Calculated properties

amorphous InGaZnO_x (In/Ga/Zn molar ratio 2/1/3), O atom (bonded to 2 Ga and 1 Zn at 1.84 to 1.93 Å), melt-quench model no. 3, without defects; r2SCAN (remark: such values missed their lab check; a learned potential made the glass); ¹⁷O C_Q: 5.81 MHz; quadrupole asymmetry parameter η: 0.42
a-InGaZnO4 obtained at a quenching rate of 3 K ps⁻¹, O atom (bonded to 1 In, 1 Ga and 1 Zn; to 1 In, 1 Ga and 2 Zn without the defect; 3.34 Å from the defect) at an O vacancy with one H 2.2 Å away (charge -1; as H on metal; the missing O was bonded to 1 In, 1 Ga and 2 Zn; the metals nearest to the vacant site are Ga at 1.7 Å, Zn at 1.8 Å, Zn at 2.3 Å, In at 2.4 Å and Zn at 2.9 Å); r2SCAN (remark: such values missed their lab check; a learned potential made the glass; metals trap two of the electrons, and in HSE06 such forms are almost never as stable as charge +1); ¹⁷O C_Q: 4.45 MHz; quadrupole asymmetry parameter η: 0.60
indium zinc oxide (amorphous, 2 In per 1 Zn), O atom (bonded to 2 In and 2 Zn; 3.78 Å from the defect) at an O vacancy (charge +2; the missing O was bonded to 2 In and 1 Zn; nearest metals In at 2.4 Å, Zn at 2.6 Å, In at 2.8 Å, In at 3.0 Å and In at 3.1 Å); r2SCAN (remark: such values missed their lab check; a learned potential made the glass); ¹⁷O C_Q: 2.21 MHz; quadrupole asymmetry parameter η: 0.58
amorphous In-Ga oxide (In:Ga = 1:1), O atom (bonded to 3 Ga; 3.30 Å from the defect) at an O vacancy (charge +2; the missing O was bonded to 3 Ga; nearest metals Ga at 2.0 Å, Ga at 2.2 Å, Ga at 2.3 Å, Ga at 3.2 Å and In at 3.5 Å); HSE06 on r²SCAN geometries (remark: such values missed their lab check; a learned potential made the glass); ¹⁷O C_Q: 6.80 MHz
amorphous InGaZnO_x (In/Ga/Zn molar ratio 3/2/1), O atom (bonded to 1 In and 2 Ga; 2.62 Å from the defect) at an O vacancy holding two H (charge 0; as two H on metals; the missing O was bonded to 1 In, 1 Ga and 1 Zn; nearest metals Ga at 1.8 Å, Zn at 1.9 Å, In at 2.2 Å, Ga at 3.2 Å and Ga at 3.5 Å); LAK on r²SCAN geometries (remark: such values missed their lab check; a learned potential made the glass); ¹⁷O C_Q: 5.43 MHz
amorphous InGaZnO_x (In/Ga/Zn molar ratio 4/1/1), O atom (bonded to 3 In at 2.08 to 2.13 Å), melt-quench model no. 7, without defects; r2SCAN (remark: such values missed their lab check; a learned potential made the glass); ¹⁷O C_Q: 5.86 MHz; quadrupole asymmetry parameter η: 0.83
indium gallium oxide (amorphous, 2 In per 1 Ga), O atom (bonded to 2 In and 2 Ga; 3.46 Å from the defect) at an O vacancy (charge +2; the missing O was bonded to 4 In; nearest metals In at 2.3 Å, In at 2.3 Å, In at 2.5 Å, In at 2.7 Å and Ga at 3.8 Å); LAK on r²SCAN geometries (remark: such values missed their lab check; a learned potential made the glass); ¹⁷O C_Q: 3.39 MHz
amorphous InGaZnO_x (In/Ga/Zn molar ratio 1/3/6), O atom (bonded to 2 Ga and 1 Zn; 3.04 Å from the defect) (the lower in coupling of 2 such) at an O vacancy (charge 0; the missing O was bonded to 1 Ga and 3 Zn; nearest metals Zn at 1.5 Å, Ga at 1.6 Å, Zn at 2.0 Å, Zn at 2.7 Å and Zn at 3.5 Å); HSE06 on r²SCAN geometries (remark: such values missed their lab check; a learned potential made the glass); ¹⁷O C_Q: 5.65 MHz
amorphous Ga-Zn oxide (Ga:Zn = 1:1), O atom (bonded to 1 Ga and 2 Zn; 3.36 Å from the defect) at an O vacancy (charge 0; the missing O was bonded to 2 Ga and 1 Zn; nearest metals Zn at 1.5 Å, Ga at 1.6 Å, Ga at 2.5 Å, Zn at 3.0 Å and Ga at 3.3 Å); r2SCAN (remark: such values missed their lab check; a learned potential made the glass); ¹⁷O C_Q: 5.60 MHz; quadrupole asymmetry parameter η: 0.33
amorphous Ga-Zn oxide (Ga:Zn = 1:5), O atom (bonded to 4 Zn; 3.32 Å from the defect) at interstitial H (charge -1; as H on metal; nearest metals Zn at 1.6 Å, Zn at 1.7 Å, Zn at 2.7 Å, Zn at 2.9 Å and Zn at 3.0 Å); r2SCAN (remark: such values missed their lab check; a learned potential made the glass; usually not the lowest form at this charge; includes a lasting rearrangement of the glass; the sign means little, as η is near 1); ¹⁷O C_Q: 2.57 MHz; quadrupole asymmetry parameter η: 0.93
indium zinc oxide (amorphous, 5 In per 1 Zn), O atom (bonded to 3 In and 1 Zn; to 2 In and 1 Zn without the defect; 2.69 Å from the defect) at an O vacancy (charge +2; the missing O was bonded to 2 In and 1 Zn; nearest metals Zn at 2.3 Å, In at 2.5 Å, In at 2.9 Å, Zn at 3.2 Å and In at 3.2 Å); HSE06 on r²SCAN geometries (remark: such values missed their lab check; a learned potential made the glass); ¹⁷O C_Q: -3.99 MHz
amorphous InGaZnO_x (In/Ga/Zn molar ratio 1/4/1), O atom (bonded to 3 Ga; 3.24 Å from the defect) at an O vacancy (charge 0; the missing O was bonded to 1 In, 1 Ga and 1 Zn; nearest metals Ga at 1.5 Å, In at 1.6 Å, Zn at 2.2 Å, Ga at 3.3 Å and Ga at 3.6 Å); r2SCAN (remark: such values missed their lab check; a learned potential made the glass); ¹⁷O C_Q: 5.57 MHz; quadrupole asymmetry parameter η: 0.17
indium zinc oxide (amorphous, 1 In per 2 Zn), O atom (bonded to 1 In and 3 Zn; 2.77 Å from the defect) at interstitial H (charge -1; as H on metal; nearest metals Zn at 1.7 Å, Zn at 1.7 Å, Zn at 2.6 Å, Zn at 2.7 Å and Zn at 2.9 Å); r2SCAN (remark: such values missed their lab check; a learned potential made the glass; usually not the lowest form at this charge; includes a lasting rearrangement of the glass); ¹⁷O C_Q: 2.55 MHz; quadrupole asymmetry parameter η: 0.57
indium gallium oxide (amorphous, 1 In per 5 Ga), O atom (bonded to 3 Ga; to 4 Ga without the defect; 2.99 Å from the defect) at an O vacancy holding one H (charge -1; as H on metal; the missing O was bonded to 1 In and 2 Ga; nearest metals Ga at 1.6 Å, Ga at 2.0 Å, In at 2.2 Å, Ga at 3.3 Å and Ga at 3.3 Å); HSE06 on r²SCAN geometries (remark: such values missed their lab check; a learned potential made the glass; metals trap two of the electrons, and in HSE06 such forms are almost never as stable as charge +1); ¹⁷O C_Q: 3.12 MHz
gallium zinc oxide (amorphous, 2 Ga per 1 Zn), O atom (bonded to 2 Ga and 1 Zn; to 2 Ga without the defect; 3.09 Å from the defect) at an O vacancy holding one H (charge -1; as H on metal; the missing O was bonded to 3 Ga; nearest metals Ga at 1.5 Å, Ga at 2.0 Å, Zn at 2.7 Å, Ga at 2.8 Å and Zn at 3.4 Å); r2SCAN (remark: such values missed their lab check; a learned potential made the glass; metals trap two of the electrons); ¹⁷O C_Q: -4.03 MHz; quadrupole asymmetry parameter η: 0.73
amorphous InGaZnO_x (In/Ga/Zn molar ratio 2/3/1), O atom (bonded to 2 In and 2 Ga; 2.60 Å from the defect) at an O vacancy holding two H (charge 0; as two H on metals; the missing O was bonded to 1 In and 2 Ga; nearest metals Ga at 1.8 Å, In at 2.2 Å, Ga at 2.4 Å, Ga at 3.4 Å and Ga at 3.8 Å); HSE06 on r²SCAN geometries (remark: such values missed their lab check; a learned potential made the glass); ¹⁷O C_Q: 2.45 MHz
gallium zinc oxide (amorphous, 1 Ga per 2 Zn), O atom (bonded to 1 Ga and 2 Zn at 1.81 to 1.90 Å) (the lower in coupling of 2 such), melt-quench model no. 7, without defects; HSE06 on r²SCAN geometries (remark: such values missed their lab check; a learned potential made the glass); ¹⁷O C_Q: 5.07 MHz
indium gallium oxide (amorphous, 1 In per 2 Ga), O atom (bonded to 3 Ga at 1.85 to 1.90 Å), melt-quench model no. 3, without defects; r2SCAN (remark: such values missed their lab check; a learned potential made the glass); ¹⁷O C_Q: 5.79 MHz; quadrupole asymmetry parameter η: 0.58
amorphous InGaZnO_x (In/Ga/Zn molar ratio 2/1/2), O atom (bonded to 1 In, 1 Ga and 1 Zn at 1.80 to 2.20 Å), melt-quench model no. 7, without defects; r2SCAN (remark: such values missed their lab check; a learned potential made the glass; the sign means little, as η is near 1); ¹⁷O C_Q: 3.64 MHz; quadrupole asymmetry parameter η: 0.95
amorphous InGaZnO_x (In/Ga/Zn molar ratio 3/1/1), O atom (bonded to 2 In and 1 Zn at 1.93 to 2.08 Å), melt-quench model no. 7, without defects; HSE06 on r²SCAN geometries (remark: such values missed their lab check; a learned potential made the glass); ¹⁷O C_Q: 5.02 MHz
Ga2O3 in the amorphous state, O atom (bonded to 3 Ga; 2.90 Å from the defect) at an O vacancy (charge 0; the missing O was bonded to 3 Ga; nearest metals Ga at 1.4 Å, Ga at 1.7 Å, Ga at 2.3 Å, Ga at 3.3 Å and Ga at 3.4 Å); HSE06 on r²SCAN geometries (remark: such values missed their lab check; a learned potential made the glass; includes a lasting rearrangement of the glass); ¹⁷O C_Q: 6.14 MHz
indium gallium oxide (amorphous, 3 In per 1 Ga), O atom (neighbours In at 2.12 Å (which has 5 O), In at 2.12 Å (6 O), In at 2.18 Å (5 O); 2.54 Å from the defect) at an O vacancy holding one H (charge +1; as H on metal; the missing O was bonded to 3 In and 1 Ga; nearest metals Ga at 2.0 Å, In at 2.1 Å, In at 2.2 Å, In at 2.4 Å and In at 3.6 Å); LAK on r²SCAN geometries (remark: such values missed their lab check; a learned potential made the glass); ¹⁷O C_Q: 4.75 MHz; quadrupole asymmetry parameter η: 0.81
amorphous InGaZnO_x (In/Ga/Zn molar ratio 1/1/2), O atom (bonded to 1 In, 2 Ga and 1 Zn; 3.36 Å from the defect) at an O vacancy (charge +2; the missing O was bonded to 4 Zn; nearest metals Zn at 2.2 Å, Zn at 2.5 Å, Zn at 2.6 Å, Ga at 3.3 Å and Ga at 3.6 Å); HSE06 on r²SCAN geometries (remark: such values missed their lab check; a learned potential made the glass); ¹⁷O C_Q: 2.18 MHz
amorphous InGaZnO_x (In/Ga/Zn molar ratio 5/1/3), O atom (bonded to 4 In; 2.95 Å from the defect) at an O vacancy (charge 0; the missing O was bonded to 4 In; nearest metals In at 1.8 Å, In at 1.9 Å, In at 1.9 Å, In at 3.6 Å and In at 3.7 Å); r2SCAN (remark: such values missed their lab check; a learned potential made the glass); ¹⁷O C_Q: 3.34 MHz; quadrupole asymmetry parameter η: 0.29